DFT results

crystal; case; functional; remark; lower limit of log₁₀[r_uptake(H-terminated Ge)/r_uptake(SiOCH)] at 150 °C; upper bound on log10 of the ratio of the uptake rate on H-terminated Ge to that on SiOCH at 150 °C
Ge(100)-(2×1), with one H on each dimer atom versus methylated amorphous SiO2 (a model of SiOCH), with 2.8 Si-CH3 and 1.4 OH per nm²; initial uptake of bis(ethylcyclopentadienyl)ruthenium with no inhibitor, gas-phase precursor at a pressure of 10 Pa; transition-state theory on HSE06-D3(BJ)//r²SCAN+rVV10 (no better than guessing on published processes); "r2SCAN+rVV10 missed its lab check on sticking probabilities; first steps on ideal surfaces, not a film's selectivity; one patch of a glass that a learned potential made; the limits are for a further step that takes 1 s or no time; the slab may have a lower form; this approach missed its lab check on selectivity; uptake on SiOCH may be too high"; -0.4; 2.9